Calculations on monoclinic Pt2Co5Rh3Ni6 (space group C2) with r²SCAN yield a V/N of 12 Å³/atom.
With GGA-PBEsol, we obtain for trigonal CoAu2CuSn4 (space group P3m1) a V/N of 20 Å³/atom.
With PET-OMat-S (machine-learned potential), we obtain for tetragonal Ti2MnRh2AuGa2 (space group P-4m2) a V/N of 15 Å³/atom.
With HSE06, we obtain for orthorhombic Sc2Co3RhSn2 (space group Fmmm) a V/N of 16 Å³/atom.
Calculations on monoclinic Hf2TiWNi2Si6 (space group Cm) with GGA-PBEsol yield a V/N of 15 Å³/atom.
Calculations on Sr2AgAuBi2 (space group P-4m2) with GGA-PBEsol yield a V/N of 29 Å³/atom.
Calculations on tetragonal CdSnSb2 (space group I-42d) with GAM yield a V/N of 38 Å³/atom.
With r²SCAN, we obtain for monoclinic SnPb5S3Te2Se (space group Cm) a V/N of 30 Å³/atom.